According to DFT-r2SCAN, AlGaCo4U4 (space group P2/m, monoclinic) has a swelling on filling with H of 7.3 %, a mean binding energy of H in the voids of 0.09 eV, a H atoms taken up per formula unit of 2, an energy above rivals once filled with H of 79 meV per atom and a volume that each H atom adds of 5.7 Å³.